Calculated properties

- iron arsenide (FeAs), thin film exposing the (001) face, about 9 Å thick: PBEsol (remark: not the ground state; doubtful) average DOS within approximately ±0.2 eV of the Fermi level 1.019 states/eV per atom, spin polarisation of the electronic states near the Fermi level -39.06 %, maximum atom-resolved spin moment 1.900 μ_B
- Sr2Pt4Si3 (space group I-4m2): WC average DOS within approximately ±0.2 eV of the Fermi level 0.607 states/eV per atom
- ScIrCoSn intermetallic (space group F-43m, No. 216): mTASK average DOS within approximately ±0.2 eV of the Fermi level 0.319 states/eV per atom, mean Fermi velocity ⟨v_F⟩ 5.749 10⁵ m/s, spin polarisation of the electronic states near the Fermi level 41.98 %, maximum atom-resolved spin moment 1.639 μ_B
- NiAgZn4 intermetallic, thin film exposing the (100) face, about 13 Å thick ({001} on the underlying tetragonal axes): r2SCAN average DOS within approximately ±0.2 eV of the Fermi level 0.296 states/eV per atom
- ScPt2Zn intermetallic (space group P4/mmm, No. 123): HSE06 average DOS within approximately ±0.2 eV of the Fermi level 0.193 states/eV per atom, mean Fermi velocity ⟨v_F⟩ 10.36 10⁵ m/s
- Mg4ZnIn5 intermetallic (space group P-1, No. 2): r2SCAN-L (remark: doubtful) average DOS within approximately ±0.2 eV of the Fermi level 0.366 states/eV per atom
- Fe2AlSi (space group P4/mmm), (110) surface, 11.8 Å film: PBEsol average DOS within approximately ±0.2 eV of the Fermi level 0.875 states/eV per atom, spin polarisation of the electronic states near the Fermi level -44.37 %, maximum atom-resolved spin moment 1.391 μ_B
- Ru7Co intermetallic (space group P-6m2, No. 187), (11-20) facet, 6.7 Å film: HSE06 average DOS within approximately ±0.2 eV of the Fermi level 0.567 states/eV per atom, spin polarisation of the electronic states near the Fermi level -3.70 %, maximum atom-resolved spin moment 2.187 μ_B
- Sc3GeS2(11-20) (space group P-3m1, No. 164), 3.7 Å film: HSE06 average DOS within approximately ±0.2 eV of the Fermi level 0.413 states/eV per atom
- Ba3Pd2Zn4 intermetallic (space group C2/m, No. 12), (110) facet, 8.3 Å film: r2SCAN+SOC average DOS within approximately ±0.2 eV of the Fermi level 0.608 states/eV per atom
- L12 TaIr3 (space group Pm-3m), (311) surface, 7.0 Å film: LDA average DOS within approximately ±0.2 eV of the Fermi level 0.938 states/eV per atom
- zirconium molybdenum nitride (ZrMoN2) (space group Pnma, No. 62), (010) facet, 7.6 Å film: r2SCAN average DOS within approximately ±0.2 eV of the Fermi level 0.398 states/eV per atom